{"formula": "low-density a-InGaZnO4 (ρ = 5.53 g/cm³)", "case": "nearest metal to an H on metal at an O vacancy holding two H (charge 0)", "xc": "DFT-r2SCAN", "remark": "such values missed their lab check; a learned potential made the glass; some sites include a lasting rearrangement of the glass", "size of the quadrupole coupling C_Q of ⁷¹Ga (highest of 6 sites where that is Ga) [MHz]": 24.4, "scatter (1σ) of the size of the quadrupole coupling C_Q of ⁷¹Ga (over 6 sites where that is Ga) [MHz]": 6.3}